Simulation summary

formula; symmetry; experimental value; theory; bulk modulus [GPa]
La3AgO6; P2/m; -; r2SCAN meta-GGA; 120
Mo15Se19 (molybdenum selenide); R-3c, no. 167; -; r2SCAN meta-GGA; 35
Tl4Nb2S11 (thallium niobium sulfide); P-1, no. 2; -; r2SCAN+rVV10; 23
Tl2Re3S6; C2/c; -; r2SCAN meta-GGA; 42
Mn-Co compound MnCo2; P-3m1, no. 164; -; r2SCAN meta-GGA; 162
C4O3Zr8; C2/m, no. 12; -; r2SCAN meta-GGA; 201
Fe2RhSi (iron rhodium silicide); F-43m, no. 216; -; r2SCAN meta-GGA; 224
Ta-Tc compound TaTc; Pm-3m, no. 221; -; r2SCAN meta-GGA; 274
Zr-Au-Ga compound Zr2Au3Ga; Pmm2, no. 25; -; r2SCAN meta-GGA; 143
HgBeS2 (mercury beryllium sulfide); I-42d, no. 122; -; r2SCAN meta-GGA; 76
InPS4; P21/c, no. 14; -; r2SCAN+rVV10; 16
CsP5 (cesium phosphide); Pmc21, no. 26; -; r2SCAN+rVV10; 25
europium(II) selenide; Pm-3m, no. 221; EuSe (cubic, Fm-3m): bulk modulus = 52 GPa; r2SCAN+rVV10; 54
V3CrB4 (vanadium chromium boride); Pmm2, no. 25; -; r2SCAN meta-GGA; 295
CNbSe2Ta; P3m1, no. 156; -; r2SCAN+rVV10; 72
zirconium phosphite; P-3m1, no. 164; -; r2SCAN+rVV10; 45
Ba2Ag2AsP; P-6m2; -; r2SCAN+rVV10; 56
Nb-V-Mo compound Nb14VMo; P4/mmm, no. 123; -; r2SCAN meta-GGA; 174
CaMnO8P2; C2/m, no. 12; -; r2SCAN+U; 88
ScRhSb2 (scandium rhodium antimonide); P-3m1, no. 164; -; r2SCAN meta-GGA; 104
FeO8SbSr4; Cmmm, no. 65; -; r2SCAN+U; 123
Ba-In-Sn compound Ba2In3Sn; Cm, no. 8; -; r2SCAN meta-GGA; 33
β-lead orthophosphate; R-3m, no. 166; bulk modulus = 43.93 GPa (trigonal high-pressure phase, 298 K, fit to data at 1.8-6 GPa, extrapolated to zero pressure, compression); r2SCAN+rVV10; 83
AsC2GaZr4; P-6m2, no. 187; -; r2SCAN meta-GGA; 148
MgPd8Sb2 (magnesium palladium antimonide); Immm, no. 71; -; r2SCAN meta-GGA; 143
Cs2MnV2O6Br2; Cmm2; -; r2SCAN+U; 27
Sc6N2S; C2/m; -; r2SCAN meta-GGA; 87
Rh-Pt-Sn compound RhPt6Sn; P4/mmm, no. 123; -; r2SCAN meta-GGA; 234
Na3Ca2BiO6 (sodium calcium bismuth oxide); Fddd, no. 70; -; r2SCAN meta-GGA; 82
MoGeSi; P4/nmm; -; r2SCAN meta-GGA; 185
Sr-Mg-Rh compound SrMg3Rh2; P6/mmm, no. 191; -; r2SCAN meta-GGA; 65
Ba2Rh6SnAs (barium rhodium tin arsenide); R-3, no. 148; -; r2SCAN meta-GGA; 113